At the GGA-PBEsol level, the NiFeB2(010) surface in P2_1/m, monoclinic (t_film = 9.0 Å) (remark: doubtful) shows a density of states N(E) averaged over approximately EF ± 0.2 eV of 0.486 states/eV per atom.

At the DFT-LDA level, rhombohedral Sb (remark: doubtful) shows a density of states N(E) averaged over approximately EF ± 0.2 eV of 0.090 states/eV per atom.

According to GGA-PBE, the MoTaCN(11-20) surface in P-6m2, hexagonal (t_film = 5.4 Å) has a density of states N(E) averaged over approximately EF ± 0.2 eV of 0.304 states/eV per atom.

According to optB88-vdW, fcc Ir in Fm-3m has a density of states N(E) averaged over approximately EF ± 0.2 eV of 0.939 states/eV per atom and a mean Fermi speed of 7.739 10⁵ m/s.

According to r²SCAN, the PtZrGe2(100) surface in Pmn2_1, orthorhombic (t_film = 8.2 Å) has a density of states N(E) averaged over approximately EF ± 0.2 eV of 0.475 states/eV per atom.

At the GGA-PBEsol level, the ZrSi2-type HfGe2(001) surface (t_film = 7.5 Å) (remark: doubtful) shows a density of states N(E) averaged over approximately EF ± 0.2 eV of 0.361 states/eV per atom.

According to GGA-PBEsol, the Ru2NbTa(110) surface in P4/mmm, tetragonal (t_film = 8.6 Å) has a density of states N(E) averaged over approximately EF ± 0.2 eV of 0.945 states/eV per atom.

At the r²SCAN level, BiInNi2 in Pmn2_1, orthorhombic shows a density of states N(E) averaged over approximately EF ± 0.2 eV of 0.543 states/eV per atom.